Simulation summary

Crystal	Symmetry	Case	Theory	Atomic volume [A^3/atom]
ZrTa3Nb4N8	P3m1, trigonal	external pressure of 9 GPa	MACE-MPA-0 (machine-learned potential)	11